Compound  Symmetry  System  Functional  Result
monoclinic aluminum niobate  C2/m  Cd substituting for Nb, 1/6 substitution  r2SCAN  a-axis lattice constant 12.20 Å; unit cell dimension b 3.783 Å; cell length c 6.552 Å; avg. dopant–NN distance (6 neighbors) 2.208 Å; change in average atomic volume 2.043 %
RbMgH2F  P4/mmm  Sr substituting for Rb, 1/8 substitution  r2SCAN  a-axis lattice constant 4.097 Å; cell length c 4.089 Å; avg. dopant–NN distance (12 neighbors) 2.758 Å; change in average atomic volume 0.739 %
AlSeAt  C2/m  Br substituting for Se, 1/12 substitution  r2SCAN+D3(BJ)  a-axis lattice constant 14.93 Å; unit cell dimension b 4.030 Å; cell length c 7.181 Å; avg. dopant–NN distance (3 neighbors) 2.853 Å; change in average atomic volume -0.281 %
Ag2HgGeS2Te2  C2  -  PBEsol  a-axis lattice constant 13.14 Å; unit cell dimension b 5.929 Å; cell length c 5.960 Å; volumetric mass density 6.390 g/cm^3; nearest-neighbor distance averaged over all atoms 2.451 Å; lattice angle β of the conventional cell 115.2 degrees